In₂Y₆C in Fm3̄m, nitrogen on the carbon site (NC), substituted fraction x = 1/4 | DFT-r2SCAN | ΔE_sub: -1.90 eV
(111)-oriented SnSc₃ surface in Pm3̄m, 5.1 Å slab | DFT (LDA) | electronic density of states near the Fermi level (within about 0.2 eV): 1.616 states/eV per atom